{"formula": "anatase (titanium dioxide)", "case": "vacancy-assisted diffusion of substitutional Si on Ti sites, path: the lowest for long-range travel along one line, charge -4", "xc": "r²SCAN", "remark": "a rival form or path lies close; not checked against measurements", "energy barrier to migration with the cell volume changed hydrostatically by -1.5% [eV]": 2.307, "energy barrier to migration with the cell volume changed hydrostatically by +1.5% [eV]": 2.195, "migration energy at -2% biaxial strain in the (001) plane [eV]": 1.865, "migration energy at +2% biaxial strain in the (001) plane [eV]": 2.590, "Em under [100] uniaxial stress at -1% strain (most favourable orientation) [eV]": 2.191, "Em under [100] uniaxial stress at +1% strain (most favourable orientation) [eV]": 2.331}
{"formula": "3C-silicon carbide", "sg": "F4̄3m, cubic", "case": "vacancy-assisted diffusion of substitutional B on C sites, path: the lowest for long-range travel, charge +1", "xc": "r²SCAN", "remark": "a rival form or path lies close; not checked against measurements", "energy barrier to migration with the cell volume changed hydrostatically by -1.5% [eV]": 5.635, "energy barrier to migration with the cell volume changed hydrostatically by +1.5% [eV]": 5.501, "lowest migration barrier over all orientations under -2% biaxial strain in the (001) plane [eV]": 5.020, "lowest migration barrier over all orientations under +2% biaxial strain in the (001) plane [eV]": 5.066, "Em under [110] uniaxial stress at -1% strain (most favourable orientation) [eV]": 5.421, "Em under [110] uniaxial stress at +1% strain (most favourable orientation) [eV]": 5.385}
{"formula": "CuAu-I ordered GaInAs₂", "sg": "P4̄m2, tetragonal", "case": "Pᵢ diffusion, an ordered alloy, path: the lowest for long-range travel within one plane, charge +1", "xc": "r²SCAN", "remark": "a rival form or path lies close; not checked against measurements", "energy barrier to migration with the cell volume changed hydrostatically by -1.5% [eV]": 0.818, "energy barrier to migration with the cell volume changed hydrostatically by +1.5% [eV]": 0.865, "migration energy at -2% biaxial strain in the (001) plane [eV]": 0.652, "migration energy at +2% biaxial strain in the (001) plane [eV]": 1.052, "activation energy for migration in the most favorable orientation, uniaxially stressed to -1% strain along [100] in tetragonal-cell indexing [eV]": 0.791, "activation energy for migration in the most favorable orientation, uniaxially stressed to +1% strain along [100] in tetragonal-cell indexing [eV]": 0.892}
{"formula": "magnesium oxide (MgO)", "case": "vacancy-assisted diffusion of substitutional Sn on Mg sites, path: the lowest for long-range travel, charge 0", "xc": "r²SCAN", "remark": "not checked against measurements", "energy barrier to migration with the cell volume changed hydrostatically by -1.5% [eV]": 3.098, "energy barrier to migration with the cell volume changed hydrostatically by +1.5% [eV]": 3.036, "lowest migration barrier over all orientations under -2% biaxial strain in the (001) plane [eV]": 3.003, "lowest migration barrier over all orientations under +2% biaxial strain in the (001) plane [eV]": 2.788, "Em under [110] uniaxial stress at -1% strain (most favourable orientation) [eV]": 3.029, "Em under [110] uniaxial stress at +1% strain (most favourable orientation) [eV]": 2.881}